Simulation summary

reactant complex of the gas-phase ligand exchange AlH(CH3)2 + SiH3N(CH3)2 → AlH(N(CH3)2)(CH3) + SiH3CH3, singlet
functional: PBE0-D3(BJ)//ωB97X-D3(BJ)
remark: not checked against measurements
relative enthalpy ΔH at 298 K (isolated reactants taken as zero): -99.5 kJ/mol

gas-phase reaction TeMe2 + NH3 → TeMe(NH2) + CH4
functional: r2SCAN-D4//PBE0-D3(BJ)
remark: not checked against measurements
molar enthalpy of reaction, Δ_rH_m, at 298 K: 8.1 kJ/mol

amorphous SiO2 surface with an OH density of 4.1 nm⁻², reaction O-H* + Si(OEt)4 → O-Si(OEt)3* + EtOH (first ligand exchange), 1.45 nm² cell
functional: transition-state theory on rev-vdW-DF2//r2SCAN+rVV10
remark: r2SCAN+rVV10 missed its lab check on barriers; one patch of a glass that a learned potential made
common logarithm of the rate constant in s⁻¹ for the adsorbed reactant to cross the barrier at 100 °C: -5.0
common logarithm of the rate constant in s⁻¹ for the adsorbed reactant to cross the barrier at 200 °C: -1.3
common logarithm of the rate constant in s⁻¹ for the adsorbed reactant to cross the barrier at 300 °C: 1.2
common logarithm of the rate constant in s⁻¹ for the adsorbed reactant to cross the barrier at 400 °C: 2.9

short-circuited capacitor of tetragonal P4mm PbTiO3(001) with Ir-terminated IrAl(001) electrodes, 16 cation planes thick, ending in TiO2 below and PbO above, CsCl-type IrAl strained to fit the film, abrupt single-domain model, polarized away from the top interface
functional: spin-polarized r2SCAN+rVV10 on geometries relaxed without spin
remark: the same calculation in HSE06 missed its lab check; the electrode is strained by up to 8.3%; carriers spilled into the film in r2SCAN+rVV10, so barriers and fields reflect a pinned band edge, not the interface
electron Schottky barrier height with polarization pointing away from the interface: 0.66 eV
n-type SBH (polarization into the interface): -0.24 eV
EF − EV at the interface that the polarisation points away from: 1.35 eV
depth of the valence-band maximum below the electrode Fermi level (P toward the interface): 2.25 eV

gaseous MoO(NH2)4
functional: PBE0-D3(BJ)
Mo-L bond length (L bound through O): 1.672 Å
min. d(Mo-N) (central atom–ligand): 1.961 Å
maximum Mo-N distance between the central atom and its ligands: 1.980 Å
intrinsic atomic orbital partial charge on the central molybdenum: 1.73 e
Bader charge of the central Mo atom: 2.63 e

a free-standing (-101) film of 8 cation layers cut from monoclinic (P21/c) HfO2, with 3 × (O replaced by 2 F) on each face per 35 Å² cell
functional: one-shot HSE06 on r2SCAN+rVV10 orbitals and geometries
remark: not checked against measurements; the k-mesh can miss a band edge
E_vac − E_VBM averaged over both surfaces: 9.24 eV
Eea averaged over the two sides: 3.29 eV
calculated band-gap energy (counting any surface states): 5.95 eV

an O vacancy near the interface of amorphous HfO2 on amorphous InGaZn4O7, 4.0 Å into the amorphous InGaZn4O7 from interface 1, at a site bonded to 1 In + 3 Zn, Fermi level at the VBM of amorphous InGaZn4O7, against O2 molecules
functional: r²SCAN
remark: one site in one model; not checked against measurements
defect formation energy in charge state +1: 2.58 eV

SiF3CH3 on Si-terminated tetragonal MoSi2(112)
functional: rev-vdW-DF2
ΔE_ZPE,ads: 0.01 eV
net charge of the adsorbed species by Bader analysis: -0.06 e
Δφ on adsorption at 1.24 nm² per adsorbate: 0.13 eV
highest-frequency harmonic mode of the adsorbate: 3032 1/cm

surface reaction COH_ads → OH_ads + C_ads over Rh(211)
functional: r2SCAN+rVV10//rev-vdW-DF2
remark: not checked against measurements; the slab's lower magnetic state isn't used
reaction energy at infinite separation of the adsorbed species: -0.74 eV

gas-phase reaction NbCl4(NMe2) → NbCl4 + NMe2
functional: a collision-limit estimate on r2SCAN-D4//PBE0-D3(BJ)
remark: not checked against measurements
log10 of an upper bound on the high-pressure rate constant in s⁻¹ at 200 °C: -6.9
log10 of an upper bound on the high-pressure rate constant in s⁻¹ at 300 °C: -2.4
log10 of an upper bound on the high-pressure rate constant in s⁻¹ at 400 °C: 0.8

HfCl4 adsorbed on bare rutile-phase TiO2(110), coverage 0.87 per nm², intact
functional: HSE06-D3//r2SCAN+rVV10
remark: not checked against measurements; depends on the slab's thickness; at best metastable, as a reacted form is lower in r2SCAN+rVV10
adsorbate binding energy Eb (more negative = stronger binding): -2.52 eV

splitting of surface-bound BN into adsorbed boron and nitrogen atoms on Co/Si-terminated CoSi(100)
functional: harmonic transition-state theory on optB88-vdW//rev-vdW-DF2
remark: the same calculation in rev-vdW-DF2 missed its lab check on barriers; the saddle has no imaginary mode on a rigid slab
log₁₀ of the forward rate constant kf (s⁻¹) at 200 °C: -6.0
log₁₀ of the forward rate constant kf (s⁻¹) at 300 °C: -2.8
log₁₀ of the forward rate constant kf (s⁻¹) at 400 °C: -0.5
log10 of the backward rate constant in site⁻¹ s⁻¹ at 300 °C and unit coverages: 9.2

Zn-Ti co-doped wurtzite AlN with 16.7% Zn and 16.7% Ti on the cation sites, (0001) film at +3% biaxial strain, one quasi-random Al32Zn8Ti8N48 cell, single domain
functional: PBEsol
remark: not checked against measurements
piezoelectric tensor component e33: 2.80 C/m²
piezoelectric tensor component e31: -0.38 C/m²
piezoelectric tensor component e15: -0.09 C/m²
piezoelectric stress constant e31,f of a clamped thin film: -2.14 C/m²

HF on a Si(100)-(2×1) slab whose dimer atoms each carry one Cl, coverage 0.85 per nm², intact
functional: r2SCAN+rVV10
shortest H-bond distance r(H···Cl), adsorbate F-H donor: 2.14 Å
largest-magnitude change in F-H bond length on adsorption (signed): 0.019 Å

Zn atom dissolved interstitially in amorphous Al3O3N, charge +1, Fermi level at mid-gap, mean over cells' lowest sites
functional: PBEsol on r2SCAN geometries
remark: not checked against measurements; a learned potential made the glass; the glass settled further in some cells
insertion energy relative to bulk Zn: 1.96 eV
solution energy with a gas-phase Zn atom as reference: 0.37 eV

Cl substituting for Ir at the metastable form of the coincidence interface of IrAl(110) with O-terminated α-quartz SiO2(0001), one solute atom per 1.27 nm², matched at 10:6 surface cells, rotated by 0°, SiO2 strained by 1.4% and -0.6%
functional: r²SCAN
remark: not checked against measurements; an idealized interface, with no sites tried inside the SiO2; the partner has distorted; the clean interface may be only metastable; the host has moments that may be an artifact; the solute relaxes over 1 Å off that site
ΔE_seg for the lowest-energy segregation site, bulk IrAl substitutional reference (negative = attractive): -5.96 eV